Computed values

At the PBE+D3(BJ) level, ZnSiCS (R3m) shows a DOS within ~0.2 eV of E<sub>F</sub> of 0.225 states/eV per atom and an average v<sub>F</sub> of 3.369 10⁵ m/s.
According to PBE+D3(BJ), Tl-site Pb (Pb<sub>Tl</sub>) in TlAlPAs (P3m1, #156) (1 of 9 replaced) has a calculated largest energy gap near the Fermi level of 0.278 eV and a calculated HOMO-LUMO energy gap ΔE<sub>HL</sub> of 0.000 eV.
According to DFT (PBEsol), the (010) face of CoWP (Pnma, #62) (t<sub>film</sub> = 5.6 Å) has a surface energy of 2.86 J m-2.
At the PBE+D3(BJ) level, a 2D form of 3R-MoSSe (3 layers thick) (remark: doubtful) shows an electron effective mass m* of 0.56 mₑ.